Calculations on the reaction HfCp(NMe2)3 → C11H22HfN3* + H* (by C-H scission; HfCp(NMe2)3 = (cyclopentadienyl)tris(dimethylamido)hafnium) at a full inhibitor layer of methanesulfonic acid (bound by MeSO3H → CH3SO3* + ½ H2; 5.4 per nm²), less one molecule per cell, on bare (111) face of copper (1.48 nm² periodic slab model) with r2SCAN+rVV10 (remark: an unconfirmed saddle; the inhibitors move aside, over an unknown barrier; the reference layer relaxed to a lower form) yield a QTAIM charge of the reacting Cu atom at the transition state of 0.08 e, a QTAIM charge of the reacting C atom at the transition state of 0.50 e and a QTAIM charge of the reacting H atom at the transition state of -0.15 e.